{"formula": "AsPO2F6", "sg": "P-1", "case": "at p = 8 GPa", "xc": "rVV10", "lowest Γ-point phonon frequency excluding acoustic modes (imaginary reported as negative) [1/cm]": 64.51}
{"formula": "MnSi2 (manganese silicide)", "sg": "P6422", "xc": "HSE", "density of states within about 0.2 eV of the Fermi energy [states/eV per atom]": 0.127, "spin polarization around the Fermi energy [%]": 97.70, "highest spin moment of any atom [μ_B]": 1.375}
{"formula": "Fe6ZnGe (iron zinc germanide)", "sg": "P4/mmm", "case": "under biaxial strain of -1.6% in the (001) plane", "xc": "PBEsol+SOC", "total magnetic moment per atom [μB per atom]": 1.75}
{"formula": "SrLaFe2O6 (strontium lanthanum iron oxide)", "sg": "Fm-3m", "xc": "HSE", "theoretical VBM–CBM gap [eV]": 0.00}
{"formula": "VS2", "sg": "R3m", "case": "-2.4% uniaxial strain along [1-100]", "xc": "rVV10", "lowest Γ-point phonon frequency excluding acoustic modes (imaginary reported as negative) [1/cm]": 197.9}
{"formula": "SrCuSn intermetallic", "sg": "P63/mmc", "case": "lattice parameters set to SrCuGe values", "xc": "GGA-PBEsol", "average nearest-neighbor distance [Å]": 2.699, "mean distance between the tin site and the 3 closest atoms [Å]": 2.390}
{"formula": "Ca2NaKCl2Br4", "sg": "Amm2", "xc": "evGW@r2SCAN", "theoretical VBM–CBM gap [eV]": 7.92}
{"formula": "L12 InPt3", "case": "+3.6% uniaxial deformation along [001]", "xc": "r²SCAN", "lowest Γ-point phonon frequency excluding acoustic modes (imaginary reported as negative) [1/cm]": 89.02}
{"formula": "Cs2BaPtO4 (cesium barium platinum oxide)", "sg": "I-4m2", "xc": "HSE03", "remark": "without LO-TO splitting", "top zone-centre optical mode [1/cm]": 715}
{"formula": "Mg3Rh3Ge (magnesium rhodium germanide)", "sg": "R-3m", "xc": "PET-MAD-S 1.6 (machine-learned potential)", "atomic volume [Å³/atom]": 15.9}
{"formula": "K2HSeI", "sg": "P21/m", "xc": "TM", "atomic volume [Å³/atom]": 31.7}
{"formula": "MnRhPtIn intermetallic", "sg": "F-43m", "xc": "PET-OMat-S (machine-learned potential)", "lowest Γ-point phonon frequency excluding acoustic modes (imaginary reported as negative) [1/cm]": 114.8}
{"formula": "InAlP2 (indium aluminum phosphide)", "sg": "Pmm2", "xc": "LDA", "atomic volume [Å³/atom]": 22.3}
{"formula": "Si-III", "case": "+1% biaxial strain in (111), no Poisson relaxation", "xc": "PET-MAD-S 1.6 (machine-learned potential)", "E(ε) − E(0) [meV/atom]": 2.504, "mean in-plane stress σ∥ (positive = tensile) [GPa]": 2.098}
{"formula": "Zn3CdS3Se", "sg": "R3m", "xc": "PET-OMat-S+D3(BJ) (machine-learned potential)", "shear modulus (VRH average) [GPa]": 26.65, "modulus of elasticity (Hill average) [GPa]": 70.70, "stiffness matrix element C11 [GPa]": 111.4, "stiffness matrix element C12 [GPa]": 51.28, "stiffness matrix element C13 [GPa]": 41.78, "stiffness matrix element C33 [GPa]": 117.5}
{"formula": "YCdAsSe", "sg": "R3m", "xc": "PET-OMat-S (machine-learned potential)", "formation energy per atom [eV/atom]": -0.83}
{"formula": "In5As2Sb3", "sg": "R3m", "xc": "r²SCAN", "atomic volume [Å³/atom]": 32.5}
{"formula": "Ta3Pd", "sg": "Pm-3n", "xc": "LDA", "polycrystalline Poisson's ratio ν (Hill average)": 0.318, "longitudinal sound speed in the polycrystalline material [km s⁻¹]": 4.731, "transverse elastic wave velocity in the polycrystal [km s⁻¹]": 2.445, "Debye temperature derived from elastic moduli [K]": 320.0}
{"formula": "Sn3S2Se4", "sg": "Cm", "case": "under biaxial strain of +1.5% in the (001) plane", "xc": "HSE06+D3(BJ)", "theoretical VBM–CBM gap [eV]": 1.47}
{"formula": "ZrHfSbP", "sg": "R3m", "xc": "PET-OMat-S (machine-learned potential)", "stiffness matrix element C44 [GPa]": 95.84, "polycrystalline Poisson's ratio ν (Hill average)": 0.265, "longitudinal sound speed in the polycrystalline material [km s⁻¹]": 4.843, "transverse elastic wave velocity in the polycrystal [km s⁻¹]": 2.737, "Debye temperature derived from elastic moduli [K]": 328.0}
{"formula": "PdGaO2 (palladium gallium oxide)", "sg": "R-3m", "xc": "r2SCAN+rVV10", "density of states within about 0.2 eV of the Fermi energy [states/eV per atom]": 0.110, "intraband plasma frequency ωp (isotropic average) [eV]": 3.941, "ωp (basal plane) [eV]": 4.767, "unscreened plasma frequency along c [eV]": 1.069, "product of resistivity and electron mean free path, averaged over directions [10⁻¹⁶ Ω m²]": 24.38, "in-plane ρλ product [10⁻¹⁶ Ω m²]": 16.66}
{"formula": "Cs2CuAuO4 (cesium copper gold oxide)", "sg": "Amm2", "xc": "HSE", "remark": "doubtful: two programs disagree under PBEsol", "unit cell dimension a [Å]": 5.740, "b-axis length [Å]": 5.331}
{"formula": "Rb3KI4 (rubidium potassium iodide)", "sg": "Cmmm", "case": "-3% biaxial strain in (001), no Poisson relaxation", "xc": "r²SCAN", "remark": "without LO-TO splitting", "top zone-centre optical mode [1/cm]": 118}
{"formula": "MnSnTaS6 (manganese tin tantalum sulfide)", "sg": "P3m1", "xc": "rVV10", "formation energy per atom [eV/atom]": -0.74}
{"formula": "B4PAs2Sb", "sg": "R3m", "case": "+1% biaxial strain in (11-20), no Poisson relaxation", "xc": "r2SCANh", "theoretical VBM–CBM gap [eV]": 1.10}
{"formula": "Pt2Cu2InSn", "sg": "I4mm", "xc": "r²SCAN", "density of states within about 0.2 eV of the Fermi energy [states/eV per atom]": 0.335}
{"formula": "Ca3PN3", "sg": "P4/mmm", "case": "lattice parameters set to Ca3BN3 values", "xc": "MS0", "density of states within about 0.2 eV of the Fermi energy [states/eV per atom]": 0.393}
{"formula": "SrPbTe2 (strontium lead telluride)", "sg": "R-3m", "xc": "GGA-PBEsol", "theoretical lowest direct bandgap [eV]": 1.488}
{"formula": "Pt2BaBAs", "sg": "I4mm", "xc": "HSEsol", "density of states within about 0.2 eV of the Fermi energy [states/eV per atom]": 0.272}
{"formula": "Rb2AuCuTe2 (rubidium gold copper telluride)", "sg": "P-6m2", "xc": "GGA-PBEsol", "lowest Γ-point phonon frequency excluding acoustic modes (imaginary reported as negative) [1/cm]": 32.98}
{"formula": "Hg2Cd3S2Te3", "sg": "Imm2", "xc": "PBE0-1/3", "theoretical lowest direct bandgap [eV]": 1.690}
{"formula": "MgYCu2Ga2 intermetallic", "sg": "P-3m1", "xc": "HSE", "formation energy per atom [eV/atom]": -0.42}